Computed values

## HoPtAl [Pnma]
r²SCAN results
electronic DOS at the Fermi energy: 0.42 per eV per atom

## Mg13Ga2 [P-1]
r²SCAN results
electronic DOS at the Fermi energy: 0.36 per eV per atom

## CaLa3Ni8 [R3m]
r²SCAN results
electronic DOS at the Fermi energy: 0.59 per eV per atom

## CrSi4P4 [P1]
r²SCAN results
electronic DOS at the Fermi energy: 0.21 per eV per atom

## ScAu2Ge [Cmcm]
r²SCAN results
electronic DOS at the Fermi energy: 0.36 per eV per atom

## YMgTl [P-62m]
r²SCAN results
electronic DOS at the Fermi energy: 0.10 per eV per atom

## Sc4MgAgGa2 [R-3m]
r²SCAN results
electronic DOS at the Fermi energy: 0.73 per eV per atom

## NdMn6Sn6 [Immm]
r²SCAN results
electronic DOS at the Fermi energy: 0.60 per eV per atom

## SrIr2Ge2 [I4/mmm]
r²SCAN results
electronic DOS at the Fermi energy: 0.23 per eV per atom

## PtRhTe2 [Amm2]
r²SCAN results
electronic DOS at the Fermi energy: 0.49 per eV per atom

## BaRhGa6 [P4/mmm]
r²SCAN results
electronic DOS at the Fermi energy: 0.37 per eV per atom

## La4Cu [I4/m]
r²SCAN results
electronic DOS at the Fermi energy: 1.00 per eV per atom

## NdZn11 [I41/amd]
r²SCAN results
electronic DOS at the Fermi energy: 0.22 per eV per atom

## Rh4Ga3Ge [P4/mmm]
r²SCAN results
electronic DOS at the Fermi energy: 0.35 per eV per atom

## Gd3CoNi [C2/m]
r²SCAN results
electronic DOS at the Fermi energy: 0.79 per eV per atom

## Y3NiRh2In3 [P-62m]
r²SCAN results
electronic DOS at the Fermi energy: 0.55 per eV per atom